Calculations on Ru_2 on F-terminated Si(100)-(2×1), one F per dimer atom (most stable structure found, including reactions with the surface) with r2SCAN+rVV10 (remark: this method missed its lab check; an atom lies within the surface; it reacts with the surface, and a lower structure may well be missing) yield a −E_form per atom of the adsorbed cluster, relative to isolated adatoms (positive = stable) of 0.25 eV, a ΔE per atom relative to bulk metal of 1.44 eV and a binding energy per atom relative to free atoms (positive = bound) of 5.23 eV.
With RPBE, we obtain for a 5-atom Ni cluster on θ-TaN(0001), with a full layer of NH in the places of the next N (lowest form found, unreacted with the surface) (remark: the same calculation in r2SCAN+rVV10 missed its lab check; a much lower form may have been missed; rests on an intact structure that is metastable against reacting with the surface; an idealized termination) a −E_form per atom of the adsorbed cluster, relative to isolated adatoms (positive = stable) of 0.50 eV, a detachment energy of one atom to an isolated adatom of 0.51 eV, a ΔE per atom relative to bulk metal of 1.91 eV, a binding energy per atom relative to free atoms (positive = bound) of 2.23 eV and a reaction energy for dissociation into adsorbed fragments of 3 and 2 atoms of 1.33 eV.
Calculations on Ta2 cluster on Ir(111) (most stable cluster geometry obtained, surface reaction not included) with PBEsol (remark: the same calculation in r2SCAN+rVV10 missed its lab check) yield a −E_form per atom of the adsorbed cluster, relative to isolated adatoms (positive = stable) of -0.27 eV, a detachment energy of one atom to an isolated adatom of -0.53 eV, a ΔE per atom relative to bulk metal of 0.39 eV and a binding energy per atom relative to free atoms (positive = bound) of 8.54 eV.
With PBEsol, we obtain for Al_3 on α-Al2O3(0001) with 15.3 μ-OH per nm² (hydroxylated surface) (most stable cluster geometry obtained, surface reaction not included) (remark: the same calculation in r2SCAN+rVV10 missed its lab check; may include a change of the surface itself; rests on an intact structure that is metastable against reacting with the surface) a −E_form per atom of the adsorbed cluster, relative to isolated adatoms (positive = stable) of 0.92 eV, a detachment energy of one atom to an isolated adatom of 2.11 eV, a ΔE per atom relative to bulk metal of 1.58 eV and a binding energy per atom relative to free atoms (positive = bound) of 2.23 eV.
Calculations on Ag3 cluster on Ta(110) (most stable cluster geometry obtained, surface reaction not included) with r2SCAN+rVV10 (remark: this method missed its lab check) yield a −E_form per atom of the adsorbed cluster, relative to isolated adatoms (positive = stable) of 0.01 eV, a detachment energy of one atom to an isolated adatom of 0.04 eV, a ΔE per atom relative to bulk metal of -0.30 eV and a binding energy per atom relative to free atoms (positive = bound) of 3.47 eV.
With r2SCAN+rVV10, we obtain for a 5-atom Bi cluster on Mo(110) (lowest form found, unreacted with the surface) (remark: this method missed its lab check; a larger cell may hold a lower, longer shape) a −E_form per atom of the adsorbed cluster, relative to isolated adatoms (positive = stable) of -0.12 eV, a detachment energy of one atom to an isolated adatom of -0.07 eV, a binding energy per atom relative to free atoms (positive = bound) of 4.27 eV and a reaction energy for dissociation into adsorbed fragments of 3 and 2 atoms of -0.13 eV.
With rev-vdW-DF2, we obtain for a supported Mo_2 cluster on bare AlN(10-10) (most stable cluster geometry obtained, surface reaction not included) (remark: the same calculation in r2SCAN+rVV10 missed its lab check; a cluster changed between flat and heaped in this method) a −E_form per atom of the adsorbed cluster, relative to isolated adatoms (positive = stable) of 1.43 eV, a detachment energy of one atom to an isolated adatom of 2.86 eV, a ΔE per atom relative to bulk metal of 2.57 eV and a binding energy per atom relative to free atoms (positive = bound) of 4.19 eV.
Calculations on Ir_6 on low-temperature (α) cristobalite SiO2(101), 4.9 Cl·nm⁻² (most stable cluster geometry obtained, surface reaction not included) with PBEsol (remark: the same calculation in r2SCAN+rVV10 missed its lab check; rests on an intact structure that is metastable against reacting with the surface; the program warned about an electronic state) yield a −E_form per atom of the adsorbed cluster, relative to isolated adatoms (positive = stable) of 2.64 eV, a ΔE per atom relative to bulk metal of 3.43 eV and a binding energy per atom relative to free atoms (positive = bound) of 4.95 eV.
Calculations on Ti2 cluster on Cu(111) (most stable cluster geometry obtained, surface reaction not included) with PBEsol (remark: the same calculation in r2SCAN+rVV10 missed its lab check) yield a −E_form per atom of the adsorbed cluster, relative to isolated adatoms (positive = stable) of 0.49 eV, a detachment energy of one atom to an isolated adatom of 0.98 eV, a ΔE per atom relative to bulk metal of 1.49 eV and a binding energy per atom relative to free atoms (positive = bound) of 4.33 eV.
With PBEsol, we obtain for Ti_4 cluster adsorbed on Ti(0001) (most stable cluster geometry obtained, surface reaction not included) (remark: the same calculation in r2SCAN+rVV10 missed its lab check; the program warned about an electronic state; the slab's magnetism may be an artefact) a −E_form per atom of the adsorbed cluster, relative to isolated adatoms (positive = stable) of 0.37 eV, a detachment energy of one atom to an isolated adatom of 0.27 eV, a ΔE per atom relative to bulk metal of 0.37 eV, a binding energy per atom relative to free atoms (positive = bound) of 5.46 eV and a reaction energy for dissociation into adsorbed fragments of 2 and 2 atoms of 0.93 eV.
Calculations on Bi_3 cluster on monolayer WSe2 (most stable cluster geometry obtained, surface reaction not included) with rev-vdW-DF2 (remark: the same calculation in r2SCAN+rVV10 missed its lab check) yield a −E_form per atom of the adsorbed cluster, relative to isolated adatoms (positive = stable) of 1.63 eV, a detachment energy of one atom to an isolated adatom of 2.22 eV and a binding energy per atom relative to free atoms (positive = bound) of 1.97 eV.
Calculations on a 5-atom Pt cluster on bare TiN(100) (lowest form found, unreacted with the surface) with RPBE (remark: the same calculation in r2SCAN+rVV10 missed its lab check; a larger cell may hold a lower, longer shape) yield a −E_form per atom of the adsorbed cluster, relative to isolated adatoms (positive = stable) of 0.57 eV, a detachment energy of one atom to an isolated adatom of 0.75 eV, a ΔE per atom relative to bulk metal of 0.82 eV, a binding energy per atom relative to free atoms (positive = bound) of 4.01 eV and a reaction energy for dissociation into adsorbed fragments of 3 and 2 atoms of 0.91 eV.
With r2SCAN+rVV10, we obtain for Sb_3 adsorbed on a 2D h-BN monolayer (most stable cluster geometry obtained, surface reaction not included) (remark: this method missed its lab check) a −E_form per atom of the adsorbed cluster, relative to isolated adatoms (positive = stable) of 1.72 eV, a detachment energy of one atom to an isolated adatom of 2.36 eV and a binding energy per atom relative to free atoms (positive = bound) of 1.89 eV.
Calculations on a supported Cu_6 cluster on bare GaAs(110) (most stable cluster geometry obtained, surface reaction not included) with r2SCAN+rVV10 (remark: this method missed its lab check; an atom lies within the surface; a larger cell may hold a lower, longer shape; rests on an intact structure that is metastable against reacting with the surface) yield a −E_form per atom of the adsorbed cluster, relative to isolated adatoms (positive = stable) of 0.70 eV, a ΔE per atom relative to bulk metal of 0.96 eV, a binding energy per atom relative to free atoms (positive = bound) of 3.17 eV, a reaction energy for dissociation into adsorbed fragments of 4 and 2 atoms of 0.35 eV and a reaction energy for dissociation into adsorbed fragments of 3 and 3 atoms of 1.21 eV.
Calculations on a 4-atom Ti cluster on bare tetragonal W2N(001), of the β-Mo2N type (lowest form found, unreacted with the surface) with RPBE (remark: the same calculation in r2SCAN+rVV10 missed its lab check; rests on an intact structure that is metastable against reacting with the surface; the surface is metastable, as it has a lower form) yield a −E_form per atom of the adsorbed cluster, relative to isolated adatoms (positive = stable) of 0.48 eV, a detachment energy of one atom to an isolated adatom of 1.31 eV, a ΔE per atom relative to bulk metal of -0.03 eV, a binding energy per atom relative to free atoms (positive = bound) of 4.84 eV and a reaction energy for dissociation into adsorbed fragments of 2 and 2 atoms of 1.48 eV.
Calculations on Pd_2/graphene (most stable cluster geometry obtained, surface reaction not included) with rev-vdW-DF2 (remark: the same calculation in r2SCAN+rVV10 missed its lab check) yield a −E_form per atom of the adsorbed cluster, relative to isolated adatoms (positive = stable) of 0.28 eV, a detachment energy of one atom to an isolated adatom of 0.55 eV, a ΔE per atom relative to bulk metal of 2.43 eV and a binding energy per atom relative to free atoms (positive = bound) of 1.60 eV.